Computed values

1. Sc diffusion in bulk Ru: RPBE (remark: the same calculation in r2SCAN missed its lab check) total activation energy for diffusion 4.46 eV
2. Ar diffusion in bulk Rh: RPBE (remark: the same calculation in r2SCAN missed its lab check) total activation energy for diffusion 2.54 eV